When Al₇Ga intermetallic in No. 225 is calculated with revPBE (remark: doubtful: it includes the strain energy of another functional's geometry), the mixing energy relative to Al and Ga in the Fm3̄m structure is 14.73 meV/atom.